DFT results

| crystal | symmetry | theory | formation energy [eV per atom] |
|---|---|---|---|
| orthorhombic HfTa2C2 | No. 71 | PBEsol | -0.74 |